Simulation summary

Q: What does DFT-r2SCAN give for fluorine at the oxygen position in tetragonal Ba₂ZrRuO₆ [I4/mmm] (1-in-18 replacement)?
A: The ΔE_sub is -0.89 eV.

Q: What does r2SCAN+rVV10 give for a (0 1 0) slab of orthorhombic Y₂IrNi [Amm2] (thickness t = 7.7 Å)?
A: The density of electronic states g(E) within roughly 0.2 eV on either side of the Fermi level is 0.646 states/eV per atom.

Task: estimate the vdW-DF-C09 result for a (101̄0) slab of hexagonal Au₂Cu [P6̄2m] (thickness t = 13.0 Å).
Answer: density of electronic states g(E) within roughly 0.2 eV on either side of the Fermi level 0.296 states/eV per atom

Q: What does PET-MAD-S 1.6 (machine-learned potential) give for trigonal In₅BN₃P₃ [P3m1]?
A: The E_form is -0.06 eV atom⁻¹.

Task: estimate the optB88-vdW result for a (100) film of BaZn2Sb2 (about 13 Å thick (on the ordered crystal's own axes), with Hg for the outermost Zn).
Answer: work function 4.28 eV

Task: estimate the DFT (LDA) result for a (0 0 1) slab of orthorhombic HfPtGe [Pnma] (thickness t = 15.3 Å).
Answer: work function 4.48 eV

Q: What does PBEsol+DMFT give for selenium at the tellurium position in cubic Nb₃Te [Pm3̄n] (Se doping level: 25%)?
A: The largest long-lived d-shell local moment in the paramagnetic state is 0.071 μ_B and the largest instantaneous d-shell magnetic moment is 1.734 μ_B.

Task: estimate the MN12-SX result for a neutral Te interstitial in Cd2Zn4SeTe5 [P3m1] (36-atom cell).
Answer: calculated largest energy gap near the Fermi level 1.170 eV and calculated gap between the highest occupied and lowest unoccupied levels 1.170 eV

Task: estimate the DFT-HSE06 result for the (010) surface of Mg2AgInS4 [Cm] (8.1 Å film).
Answer: calculated bandgap 2.60 eV

Task: estimate the DFT-PBEsol result for a neutral vacant cobalt site in hexagonal Ta₂CoAl₃ [P6₃/mmc] (36-atom cell, chemical potentials of the pure elements).
Answer: defect formation enthalpy ΔHf 2.29 eV

Task: estimate the DFT-r2SCAN result for a (1 0 0) slab of tetragonal CaRuSn [P4/nmm] (thickness t = 11.3 Å).
Answer: work function 3.58 eV

Task: estimate the MACE-MPA-0 (machine-learned potential) result for Au substituting for Cu in CuO [P42/mmc] (1 in 16).
Answer: ΔE_sub 1.26 eV

Q: What does r2SCAN+rVV10 give for monoclinic CuSnS₃ [P2₁/m] (remark: doubtful: it includes the strain energy of another functional's geometry)?
A: The E_form is -0.34 eV atom⁻¹.

Task: estimate the r2SCAN+SOC result for a neutral Cu-on-P antisite in SrCuP [P-6m2] (24-atom cell, from the pure elements).
Answer: defect formation enthalpy ΔHf 3.36 eV

Task: estimate the DFT-PBEsol result for a (100) film of Hf4Se (about 8 Å thick, with Sn for the outermost Hf).
Answer: work function 4.46 eV

Q: What does r2SCAN+D3(BJ) give for a (1 1 0) slab of tetragonal ScRuIn [I4mm] (thickness t = 11.8 Å)?
A: The surface energy per unit area is 1.87 J/m^2.

Task: estimate the DFT-HSE06 result for a neutral Ga vacancy in Sc8AgGa2 [C2/m] (33-atom cell, from the pure elements) (remark: doubtful: it includes the strain energy of another functional's geometry).
Answer: defect formation enthalpy ΔHf 1.36 eV

Q: What does HSEsol give for the (100) surface of RbO2F2 [C2/m] (10.0 Å film) (remark: doubtful: it includes the strain energy of another functional's geometry)?
A: The surface energy per unit area is 0.05 J/m^2.

Q: What does DFT-HSE06 give for Cu2InSn [Pmmn] (remark: doubtful: it includes the strain energy of another functional's geometry)?
A: The E_form is -0.01 eV atom⁻¹.

Task: estimate the DFT-r2SCAN result for copper at the zinc position in monoclinic Ag₂ZnSiS₄ [Pc] (1-in-4 replacement).
Answer: unit-cell parameter a 6.439 Å, lattice parameter b 6.540 Å, cell parameter along the c axis 10.12 Å, average nearest-neighbor distance at the 4-coordinate dopant site 2.293 Å and ΔV/V (per-atom volumes) -0.729 %

Task: estimate the DFT-r2SCAN result for a (0 0 1) slab of tetragonal MoNi₂ [I4/mmm] (thickness t = 16.1 Å).
Answer: avg. NN distance rNN 2.525 Å, slab thickness between the outermost nuclei 14.37 Å and smallest interatomic separation 2.471 Å

Q: What does HISS give for a (112̄0) slab of rhombohedral Cd₄Se₃Te [R3m] (thickness t = 10.9 Å)?
A: The CBM depth below vacuum is 4.02 eV.

Q: What does OFR2 give for arsenic at the phosphorus position in rhombohedral Rh₄SiP [R3̄m] (1-in-4 replacement)?
A: The density of electronic states g(E) within roughly 0.4 eV on either side of the Fermi level is 0.567 states/eV per atom.

Task: estimate the DFT-PBEsol result for the (10-10) surface of Ti2SnO6 [P-31m] (13.0 Å film).
Answer: ionization energy 6.54 eV

Task: estimate the r2SCAN+D3(BJ) result for a two-dimensional crystal of trigonal Ag₂RhBr₆ [P3̄1m] (2L).
Answer: work function 6.44 eV

Task: estimate the DFT-PBEsol result for orthorhombic ZnSiO₃ [Amm2].
Answer: CBM effective mass 0.41 m0

Q: What does AM05 give for a (1 0 0) slab of tetragonal La₂Zn₂In [P4/mbm] (thickness t = 14.4 Å) (remark: doubtful: it includes the strain energy of another functional's geometry)?
A: The surface energy per unit area is 1.18 J/m^2.

Q: What does SevenNet-0 (machine-learned potential) give for monoclinic Rh₃CoRu₄ [P2/m]?
A: The V/N is 13.7 A^3/atom.

Task: estimate the DFT-PBEsol result for tetragonal Sr₂MgZn [P4/mmm].
Answer: elastic constant C33 29.78 GPa, elastic constant C44 22.41 GPa and Hill-averaged Poisson ratio 0.246

Task: estimate the DFT-HSE06 result for the (11-20) surface of Hg3ZnTe4 [R3m] (9.1 Å film).
Answer: ionization energy 5.46 eV

Q: What does DFT-PBEsol give for a (0 1 0) slab of monoclinic Ag₂ZnIn₂S₅ [Cm] (thickness t = 4.0 Å)?
A: The ionization energy is 5.52 eV.

Task: estimate the DFT-r2SCAN result for a (0 1 0) slab of monoclinic Ca₂AgCu₂ [C2/c] (thickness t = 11.1 Å).
Answer: avg. NN distance rNN 2.667 Å, slab thickness between the outermost nuclei 9.624 Å and smallest interatomic separation 2.392 Å